PbZnSSe (space group P63mc), at 1 GPa | DFT (LDA) | calculated smallest direct gap: 1.144 eV
Y$_2$Cu$_2$Sn$_2$Se$_5$S (space group P1) | DFT-r2SCAN | volume: 24 Å³ per atom
IrLiSe2 (space group R-3m), +1.5% biaxial strain in the (11-20) plane | DFT-r2SCAN | lattice constant c: 18.47 Å | density: 7.787 g/cm³ | mean distance to the nearest neighbour: 2.594 Å | shortest distance from Li to its first shell of neighbours: 2.820 Å | longest distance from Li to its first shell of neighbours: 2.867 Å | strain normal to the (11-20) plane: -0.852 %
Cs$_2$ScAlTe$_4$ (space group C2) | AM05 | volume: 44 Å³ per atom
TiPt$_2$S$_3$Se$_3$ (space group Cm), -2.25% biaxial strain in the (001) plane | rVV10 (remark: without LO-TO splitting) | top optical phonon: 388 cm⁻¹
Ni$_6$InSn (space group P$\bar{6}$m2) | GAM | density of states within about 0.2 eV of the Fermi level: 1.083 states/eV per atom
SnGeSe4 (space group C2/m), -1.5% biaxial strain in the (100) plane | r²SCAN+D3(BJ) | lowest optical phonon at the zone centre (negative if imaginary): 71.18 cm⁻¹
geikielite (MgTiO$_3$), -4.5% uniaxial strain along [0001], other dimensions held | DFT-HSE06 | calculated band gap: 5.2 eV [measured: unstrained MgTiO3 (geikielite, R-3): band gap 3.7 eV]